First-principles data

DD-PBE0 on HSE06 geometries predicts that interstitial Ru in wurtzite GaN (P63mc) (charge +1, spin 1/2, about Cs symmetry, nucleus: N with 4 Ga at 1.92 to 2.03 Å and 1 Ru at 2.50 Å, 2.5 Å from the atom with the most spin) (remark: this charge is never the stable one; the sign means little, as η is near 1) has a quadrupole coupling eQVzz/h of ¹⁴N of -0.35 MHz.

r2SCAN on HSE06 geometries gives a Zr dopant on an Al site neighboring a S dopant on a N site in aluminum nitride (charge -1, spin 1/2, about C1 symmetry, nucleus: N with 3 Al at 1.81 to 1.86 Å and 1 Zr at 2.13 Å, 2.13 Å from the atom with the most spin) (remark: the ground state is unsure) a quadrupole coupling eQVzz/h of ¹⁴N of -1.03 MHz and a net spin on the atom (in its Voronoi cell) of 0.054 electrons.